Simulation summary

Ag (110)/IrAs₃ (110) junction, lattice match 3 / r2SCAN+rVV10 / shortest interatomic distance across the interface 2.61 Å / interface dipole barrier -0.344 eV
P21/m HfTe3(001) on Fm-3m NaCl(100) / r2SCAN+rVV10 / shortest interatomic distance across the interface 3.43 Å / interface dipole barrier -0.0353 eV
Pt (100)/PbClF (001) junction / r2SCAN+rVV10 / shortest interatomic distance across the interface 2.36 Å / interface dipole barrier 0.338 eV
Ag₃Sn (100)/MgS (100) junction / r2SCAN+rVV10 / shortest interatomic distance across the interface 2.88 Å / interface dipole barrier 0.675 eV
W₂C (101)/Li₃P (0001) junction / r2SCAN+rVV10 / shortest interatomic distance across the interface 2.00 Å / interface dipole barrier 2.25 eV
SrPd₂ (110)/rhombohedral LaAlO₃ (101̄4) junction / r2SCAN+rVV10 / shortest interatomic distance across the interface 2.33 Å / interface dipole barrier -0.339 eV
Sc₅Si₃ (0001)/AlN (101̄0) junction / r2SCAN+rVV10 / shortest interatomic distance across the interface 2.06 Å / interface dipole barrier -0.864 eV
Fm-3m TiN(100) on Fm-3m MgO(100), fit 2 / r2SCAN+rVV10 / shortest interatomic distance across the interface 2.70 Å / interface dipole barrier 0.392 eV